According to DFT-PBEsol, PdRhCo₄Pt₂ in P2/m, monoclinic has an average nearest-neighbor distance at the 12-coordinate Rh site of 2.616 angstrom.